Calculated properties

decomposition of adsorbed CH3C(CH3)N to adsorbed CH3CN and adsorbed CH3 on N/Ti-terminated TiN(100)
functional: optB88-vdW//rev-vdW-DF2
remark: not checked against measurements
reaction energy (each species adsorbed separately): 0.75 eV

Ge(100)-(2×1), with one Br on each dimer atom, etch step (*Ge)2GeBr2 → the surface without it + GeBr2(g) (GeBr2 leaving; once the site has reacted with 1 Br2), 1.28 nm² cell
functional: r²SCAN+rVV10
remark: this method missed its lab check on desorption; includes the strain of a crowded layer
reaction energy (to the separated products): 0.45 eV

unpassivated Ir(111) surface, reaction BH3 → BH2* + H* (dissociative adsorption), 1.02 nm² supercell
functional: r²SCAN+rVV10
remark: not checked against measurements; other bonds change too
reaction energy (from the separated reactants to the product): -3.33 eV

conversion of adsorbed WOCl4 and adsorbed aluminum into adsorbed WOCl3 and adsorbed AlCl on W(110)
functional: r²SCAN+rVV10//rev-vdW-DF2
remark: this method puts whole depositions too far uphill
reaction energy (each species adsorbed separately): -1.08 eV